formula, space group, case, theory, remark, "Δρ⊥/ρ0 (orbital, averaged over three axes, Bλ = 100 T·nm) [%]", "Δρ⊥/ρ0 (orbital, averaged over three axes, Bλ = 1000 T·nm) [%]", "longitudinal Lorentz-force magnetoresistance Δρ/ρ0 (three-axis mean, B × mean free path = 100 T nm) [%]", "longitudinal Lorentz-force magnetoresistance Δρ/ρ0 (three-axis mean, B × mean free path = 1000 T nm) [%]"
Ca2Pt2Ge, C2/c, "r2SCAN structure, axes b < c < a", r²SCAN + SOC + Boltzmann transport with a constant mean free path, not checked against measurements, 1.7, 56, 1.1, 34
CaAuGa intermetallic, Pnma, "r2SCAN cell and atomic positions, with c > a > b", r²SCAN + SOC + Boltzmann transport with a constant mean free path, not checked against measurements, 2.6, 50, 0.90, 17
PdSn3 intermetallic, Cmce, "relaxed using the r2SCAN functional, b the shortest axis and a the longest", r²SCAN + SOC + Boltzmann transport with a constant mean free path, not checked against measurements, 4.9, 90, 2.3, 29
Hf2Au intermetallic, I4/mmm, after r2SCAN structural relaxation, r²SCAN + SOC + Boltzmann transport with a constant mean free path, not checked against measurements, 0.68, 24, 0.51, 14
La2Ni3 intermetallic, Cmce, "DFT-r2SCAN optimised structure, a0 < c0 < b0", r²SCAN + SOC + Boltzmann transport with a constant mean free path, not checked against measurements, 2.3, 63, 0.84, 17
Sr3Tl5 intermetallic, Cmcm, "r2SCAN cell and atomic positions, with c > a > b", r²SCAN + Boltzmann transport with a constant mean free path, not checked against measurements, 4.5, 83, 2.5, 37
Nb2OsB2, P4/mnc, r2SCAN structure, LAK + Boltzmann transport with a constant mean free path, not checked against measurements, 3.6, 86, 1.8, 28
YRu4Sn6 intermetallic, I-42m, after r2SCAN structural relaxation, PBEsol + Boltzmann transport with a constant mean free path, not checked against measurements, 1.1, 37, 0.49, 20
La3PbC, Pm-3m, r2SCAN structure, LAK + Boltzmann transport with a constant mean free path, not checked against measurements, 0.97, 20, 0.23, 2.5
Hf5Si3 (hafnium silicide), P6_3/mcm, after r2SCAN structural relaxation, r²SCAN + SOC + Boltzmann transport with a constant mean free path, not checked against measurements, 2.1, 42, 0.70, 12
C15 YNi2, -, after r2SCAN structural relaxation, r²SCAN + SOC + Boltzmann transport with a constant mean free path, not checked against measurements, 3.2, 62, 0.72, 11
alpha-ThSi2-type LaSi2, I41/amd, r2SCAN structure, r²SCAN + Boltzmann transport with a constant mean free path, not checked against measurements, 2.1, 41, 1.3, 25
Lu2Ni3Si5 (lutetium nickel silicide), Ibam, "at the r2SCAN equilibrium geometry, lattice constants ordered c < a < b", r²SCAN + Boltzmann transport with a constant mean free path, not checked against measurements, 4.5, 99, 2.1, 34
α-NbPd3, -, after r2SCAN structural relaxation, r²SCAN + Boltzmann transport with a constant mean free path, not checked against measurements, 0.40, 23, 0.19, 12
YRu2Si2, I4/mmm, r2SCAN structure, r²SCAN + Boltzmann transport with a constant mean free path, not checked against measurements, 0.36, 16, 0.14, 6.4
CsCl-type LaAg, -, after r2SCAN structural relaxation, r²SCAN + Boltzmann transport with a constant mean free path, not checked against measurements; the lattice has imaginary phonons at 295 K in one or more functionals, 0.33, 17, 0.097, 2.9